DFT results

formula  symmetry  case  theory  calculated minimum direct energy gap [eV]
LuO3Sc  #62  (100) surface, 8.4 Å film  HSE12  4.883